DFT results

With r2SCAN, we obtain for LiB₁₅ in No. 74 a volume-normalized absorption cross section of a small nanosphere in water (400–700 nm) of 3.6 μm²/μm³ and a volume-normalized absorption cross section of a small nanosphere in water (700–1350 nm) of 0.43 μm²/μm³.

With r2SCAN, we obtain for CuMn₄AlSe₈ in No. 216 a compression modulus of 71 GPa.

With r2SCAN shifted to the HSE06 gap + SOC, we obtain for Cs2CaPuO6 in Fm-3m an α_direct at λ = 589 nm of 5.8 per μm and an ideal PCE at 0.5 μm absorber thickness (direct transitions only) of 20.5 %.

With r2SCAN, we obtain for CuNbS₃ in No. 63 a DOS(EF) of 0.073 per eV per atom.

With r2SCAN + SOC, we obtain for Na2Al2SnS6 in C2/m a valence-band spin splitting of 0.00 meV, a k-linear spin-splitting coefficient of the valence band of 0.00 eV Å, a spin splitting ΔCB of 0.00 meV and a conduction-band spin-splitting coefficient α of 0.00 eV Å.

Calculations on Zr₃Rh₄Cu in No. 47 with r2SCAN yield a formation enthalpy of -0.8 eV per atom.

Calculations on Na₂ReCl₆ in No. 148 with r2SCAN+rVV10 yield a B/G ratio of 1.67, a longitudinal acoustic velocity of 2.89 km/s, a shear wave velocity of 1.67 km/s, an average elastic wave velocity vm of 1.85 km/s, a T_Debye of 191 K and a lower limit of lattice thermal conductivity of 0.42 W/(m·K).

With r2SCAN, we obtain for SrCuPuS₃ in No. 63 a zz component of the Sr electric-field-gradient tensor in its principal axis system of 2.78 ×10²¹ V/m², an EFG asymmetry parameter η at the Sr site of 0.95, a magnitude of CQ(Sr) of 20.5 MHz, a maximum strontium nuclear quadrupole resonance (NQR) frequency of 3.15 MHz, a zz component of the Cu electric-field-gradient tensor in its principal axis system of -1.38 ×10²¹ V/m² and an EFG asymmetry parameter η at the Cu site of 0.71.